- MnPbCl5 (C2/c, No. 15): r2SCAN+U+rVV10 magnitude of the Mn spin magnetic moment with spin-orbit coupling 3.72 μ_B
- Na3Li2UO6 (C2/m): r²SCAN magnitude of the O spin magnetic moment with spin-orbit coupling 0.12 μ_B, total spin moment M_spin with spin–orbit coupling (SOC) 0.85 μB per formula unit